DFT results

ωB97M-V//r2SCAN+rVV10 with a CCSD(T) cluster correction run on OH-covered a-SiO₂ with 4.1 OH nm⁻², reaction O-H* + O-Sn(NMe2)3* → (O)2Sn(NMe2)2* + HNMe2 (later ligand exchange; following O-H* + Sn(NMe2)4 → O-Sn(NMe2)3* + HNMe2; the grafted Sn is bonded to one O of the surface), A = 1.45 nm² per surface cell (remark: not checked against measurements; one patch of a glass that a learned potential made) finished: reaction energy including product desorption = 0.45 eV, reaction energy, final state = products on the surface before desorption = -0.45 eV, energy of desorption of the gaseous product = 0.91 eV
HSE06-D3(BJ)//r2SCAN+rVV10 run on otherwise hydrogen-covered Si₀.₇₅Ge₀.₂₅(001)-(2×1) surface, reaction Cl* + H* → HCl(g) (recombinative desorption) at the two atoms of one dimer (Si-Cl and Si-H), A = 2.41 nm² per surface cell (remark: not checked against measurements; one random arrangement of the alloy) finished: reaction energy including product desorption = 2.98 eV, reaction energy, final state = products on the surface before desorption = 2.66 eV, energy of desorption of the gaseous product = 0.32 eV
optB88-vdW//r2SCAN+rVV10 run on bare Mo(110), reaction MoCl5 → MoCl4* + Cl* at a full inhibitor layer of (dimethylamino)trimethylsilane (bound by SiMe3(NMe2) → SiC5H14N* + ½ H2; 2.0 per nm²), 1.54 nm² cell (remark: not checked against measurements; the inhibitors move aside, over an unknown barrier) finished: reaction energy from the separated reactants to the adsorbed products = -6.01 eV
optB88-vdW//rev-vdW-DF2 run on BN(C(CH₃)(NCH₃))(CH₃)* + H* formation from BHN(C(CH₃)(NCH₃))(CH₃)* on a (111)-oriented Ir surface (remark: not checked against measurements) finished: energy change of the surface reaction, each species adsorbed on its own = -0.72 eV
RPBE//rev-vdW-DF2 run on the reaction CH3NHC* → CH3NC* + H* on Rh(111) (remark: not checked against measurements) finished: energy change of the surface reaction, each species adsorbed on its own = 0.31 eV
optB88-vdW//r2SCAN+rVV10 run on amorphous HfO₂ film surface with an areal OH density of 6.7/nm², reaction SiH3Me → SiH2Me* + H* (SiH3Me = methylsilane), A = 1.19 nm² per cell (remark: not checked against measurements; one patch of a glass that a learned potential made; the product is barely a minimum) finished: reaction energy from the separated reactants to the adsorbed products = 0.32 eV
r2SCAN+rVV10 run on (0001)-oriented Ru with a (2×2) superstructure of hcp-bound O (one O per four surface Ru atoms), reaction SiMe3(NMe2) → SiMe3* + NMe2* (SiMe3(NMe2) = (dimethylamino)trimethylsilane), A = 1.01 nm² per cell (remark: not checked against measurements) finished: energy of the adsorbed products relative to the separated reactants, with surface annealing = -2.13 eV
ωB97M-V//r2SCAN+rVV10 run on Si(111) whose top-layer Si atoms each carry one H, etch step (*Si)SiBr3 → *SiBr + SiBr2(g) (SiBr2 leaving), surface area of 1.15 nm² per cell (remark: r2SCAN+rVV10 missed its lab check on desorption) finished: net reaction energy after product desorption = 1.65 eV, ΔE_des of the gaseous product = 0.35 eV
r2SCAN+rVV10 run on bare W(110), reaction AlMe2(OiPr) → AlC4H10O* + CH3* (AlMe2(OiPr) = isopropoxodimethylaluminium) at a full inhibitor layer of butanethiol (bound by BuSH → C4H9* + S* + ½ H2; 2.7 per nm²), 1.48 nm² cell (remark: not checked against measurements; the inhibitors move aside, over an unknown barrier) finished: reaction energy from the separated reactants to the adsorbed products = -1.59 eV
optB88-vdW//rev-vdW-DF2 run on CFO* → CO* + F* on Co(0001) (remark: not checked against measurements) finished: energy change of the surface reaction, each species adsorbed on its own = -1.36 eV
RPBE//rev-vdW-DF2 run on the reaction Mo(cyclo[CCHCHCHCH])* → Mo* + cyclo[CCHCHCHCH]* on Si-terminated Mo3Si(110) (remark: this method puts whole depositions too far uphill) finished: energy change of the surface reaction, each species adsorbed on its own = 1.67 eV
RPBE//rev-vdW-DF2 run on reaction Ti(CH3CH(CH3)O)2* → Ti(CH3CH(CH3)O)* + CH3CH(CH3)O* on Si-terminated C49-TiSi2(021) (axes a < c < b) (remark: this method puts whole depositions too far uphill; the surface itself rearranges) finished: energy change of the surface reaction, each species adsorbed on its own = -0.48 eV